When InCdBr₃ (space group Pm-3m, no. 221) (gap: HSE06, wavelength: 589, thickness: 500) is calculated with an independent-particle absorption spectrum (r2SCAN, shifted to HSE06's gap), the theoretical energy of the absorption threshold above the fundamental gap is 0.75 eV, the optical constant n at 589 nm is 2.21 and the birefringence value (Δn) at λ = 589 nm is 0.000.
When AlSF (space group P-6m2) (gap: HSE06, wavelength: 589, thickness: 500) is calculated with an independent-particle absorption spectrum (PBE, shifted to HSE06's gap), the theoretical energy of the absorption threshold above the fundamental gap is 1.32 eV, the spread in the absorption edge across light polarizations is 0.64 eV, the α at λ = 589 nm is 0.00 per μm, the maximum theoretical power conversion efficiency (PCE) of a solar absorber layer 500 nm thick is 0.5 % and the Abbe value is 30.3.
In experiments on PdCl2 (P21/c), the refractive index is 2.04 (monoclinic, at 589 nm, middle principal value). We ran an independent-particle absorption spectrum (r2SCAN+rVV10, shifted to HSE06's gap) on γ-palladium dichloride (space group P2₁/c, no. 14) (gap: HSE06, wavelength: 589, thickness: 500) and found that its theoretical energy of the absorption threshold above the fundamental gap is 0.64 eV, its spread in the absorption edge across light polarizations is 0.11 eV, its α at λ = 589 nm is 0.00 per μm, its maximum theoretical power conversion efficiency (PCE) of a solar absorber layer 500 nm thick is 6.9 %, its optical constant n at 589 nm is 2.51 and its birefringence value (Δn) at λ = 589 nm is 0.601.
We ran an independent-particle absorption spectrum (r2SCAN, shifted to G0W0's gap) on SnZr₂O₅ (space group P2₁/c, no. 14) (gap: G0W0, wavelength: 589, thickness: 500) and found that its theoretical energy of the absorption threshold above the fundamental gap is 0.21 eV, its optical constant n at 589 nm is 2.35 and its birefringence value (Δn) at λ = 589 nm is 0.061.
We ran an independent-particle absorption spectrum (r2SCAN, shifted to HSE06's gap) on BiGeSbO₆ (space group P312, no. 149) (gap: HSE06, wavelength: 589, thickness: 500) and found that its theoretical energy of the absorption threshold above the fundamental gap is 0.48 eV, its spread in the absorption edge across light polarizations is 0.31 eV, its α at λ = 589 nm is 0.00 per μm, its maximum theoretical power conversion efficiency (PCE) of a solar absorber layer 500 nm thick is 0.0 %, its optical constant n at 589 nm is 2.15 and its birefringence value (Δn) at λ = 589 nm is 0.003.
In the lab, HBO2 (phase not stated) shows a refractive index of 1.619 (at 589 nm). When metaboric acid (space group P2₁, no. 4) (gap: G0W0, wavelength: 157, thickness: 500) is calculated with an independent-particle absorption spectrum (r2SCAN+rVV10, shifted to G0W0's gap), the theoretical energy of the absorption threshold above the fundamental gap is 0.34 eV, the optical constant n at 157 nm is 1.70 and the birefringence value (Δn) at λ = 157 nm is 0.088.
We ran an independent-particle absorption spectrum (r2SCAN, shifted to G0W0's gap) on ScSBr (space group Pmmn, no. 59) (gap: G0W0, wavelength: 589, thickness: 500) and found that its theoretical energy of the absorption threshold above the fundamental gap is 0.20 eV, its optical constant n at 589 nm is 2.21 and its birefringence value (Δn) at λ = 589 nm is 0.164.
When CaMgGe (space group P4/nmm) is calculated with an independent-particle absorption spectrum (r2SCAN, shifted to G0W0's gap), the theoretical energy of the absorption threshold above the fundamental gap is 0.21 eV.